Computed values

formula, symmetry, system, functional, remark, result
Cu2VTe3S, "Cm, No. 8", -, r²SCAN+D3(BJ), -, mean atomic volume 26 Å^3/atom
Sc3TiCu4, P4/mmm, -, SOGGA, -, net spin moment 0.1 μB per atom
In3Al2P3As2, "R3m, No. 160", -, PET-OMat-S+D3(BJ) (machine-learned potential), -, compression modulus 68 GPa
ordered Si0.125Ge0.875, "R3, No. 146", -, DFT (PBEsol), without LO-TO splitting, ω_max(Γ) 341 cm⁻¹
Sr2SiGeO6, "P21, No. 4", on the lattice of Ba2SiGeO6, PBE0, -, calculated band gap 6.1 eV
Ba2Er2O5, "C2/m, No. 12", +0.75% biaxial strain in the (010) plane, DFT (PBEsol), -, calculated band gap 0.5 eV
Pb4CdSTe4, "R3m, No. 160", +2.4% shear strain between [11-20] and [1-100], hybrid DFT (HSE06), without LO-TO splitting, ω_max(Γ) 194 cm⁻¹
Li3AlGa2O6, "C2/m, No. 12", -, MACE-MPA-0 (machine-learned potential), -, VRH shear modulus G 87.62 GPa; VRH Young's modulus 217.0 GPa; Poisson's ratio (Voigt–Reuss–Hill average) 0.238; isotropic aggregate VP 7.582 km/s; isotropic aggregate VS 4.443 km/s; Debye temperature from elastic constants 709.6 K
YIr2GeP, "I4mm, No. 107", -, hybrid DFT (HSE06), -, electronic DOS in a window of about ±0.2 eV centered on the Fermi energy 0.271 states/eV per atom
SnSiC, P-3m1, -, hybrid DFT (HSE06), doubtful, calculated band gap 0.4 eV
CaGa2Si2, "P-3m1, No. 164", -, DFT (PBEsol), -, lowest optical phonon frequency at Γ (imaginary shown as negative) 47.67 cm⁻¹
Zr6CN5, "P-31m, No. 162", -, DFT (r2SCAN), -, calculated band gap 0.0 eV
MnGa, Pm-3m, -, DFT (r2SCAN), -, crystallographic density Dx 7.267 g/cm³; average nearest-neighbour interatomic distance 2.645 angstrom; length of lattice vector a 3.054 angstrom; average distance from the Mn site to its 8 nearest neighbors 2.645 angstrom
InAlB2P4, "Pmm2, No. 25", -, GW (G0W0@HSE06), -, calculated smallest direct gap 1.372 eV
Cs2Y2S3Te, "P3m1, No. 156", -4.5% biaxial strain in the (0001) plane, DFT (r2SCAN), -, lowest optical phonon frequency at Γ (imaginary shown as negative) 39.48 cm⁻¹; average ε∞ 5.475; static refractive index n(0) averaged over directions 2.340
β-ditantalum hydride, "C222, No. 21", -, hybrid DFT (HSE06), -, calculated band gap 0.0 eV
Pd2AgAl, "P4/mmm, No. 123", -, hybrid DFT (HSE06), -, electronic DOS in a window of about ±0.2 eV centered on the Fermi energy 0.234 states/eV per atom; ⟨vF⟩ 11.10 10⁵ m/s
CoPd3, "P4/mmm, No. 123", -, SOGGA, -, lowest optical phonon frequency at Γ (imaginary shown as negative) 118.2 cm⁻¹
CsRbGaInO4, "P2/m, No. 10", -, r²SCAN+D3(BJ), -, lowest optical phonon frequency at Γ (imaginary shown as negative) 44.78 cm⁻¹; average ε∞ 3.999; static refractive index n(0) averaged over directions 2.000
Gd3RhZn2, "P4/mmm, No. 123", -, hybrid DFT (HSE06), -, isotropic aggregate VS 1.270 km/s; Debye temperature from elastic constants 151.4 K
Cs2SCl6, "Fm-3m, No. 225", -, DFT (PBEsol), -, heat of formation -1.1 eV/atom
AgCaYF6, P3, -, WC, -, CBM effective mass 0.65 m0
Mg2Cd4TeSSe4, "C2/m, No. 12", -, LAK, -, calculated smallest direct gap 0.359 eV
Mg2HgZnTeS3, "Cm, No. 8", -, DFT (r2SCAN), -, crystallographic density Dx 4.496 g/cm³; average nearest-neighbour interatomic distance 2.439 angstrom; length of lattice vector a 8.341 angstrom; lattice parameter b 8.321 angstrom; lattice parameter c 7.035 angstrom; conventional unit cell angle β 125.5 °
Mg6RhIn2, "P-62m, No. 189", -, DFT (r2SCAN), -, length of lattice vector a 8.111 angstrom; lattice parameter c 3.267 angstrom; crystallographic density Dx 4.268 g/cm³; average nearest-neighbour interatomic distance 2.826 angstrom
Sr3Sc2O5S, "P4/mmm, No. 123", -, B3PW91, -, calculated smallest direct gap 5.058 eV
Cs2MgI3Br, Immm, -, DFT (PBEsol), doubtful, hole conductivity effective mass (directional harmonic mean) 2.909 m0
ZnSbO2I, P21/m, -, AM05+U, doubtful, CBM effective mass 1.08 m0
Nb4C3N, "Cmmm, No. 65", -, DFT (PBEsol), -, dimensionless electron–phonon coupling λel-ph 0.704; mean free path of electrons at 300 K 4.597 nm
Ba2IrO4, "I4/mmm, No. 139", +1% biaxial strain in the (110) plane, DFT (r2SCAN), -, mean atomic volume 16 Å^3/atom
AgNiP, I4/mmm, -, PET-OMat-S (machine-learned potential), -, compression modulus 110 GPa
CsAlC2S5O, P1, -, DFT (PBEsol), -, VRH shear modulus G 13.59 GPa; VRH Young's modulus 35.26 GPa; highest Γ-point phonon frequency of the simulation cell 1324 cm⁻¹; mixing energy relative to CsAlC2O6 and CsAlC2S6 in the R-3 structure 36.32 meV/atom; Poisson's ratio (Voigt–Reuss–Hill average) 0.297; isotropic aggregate VP 4.102 km/s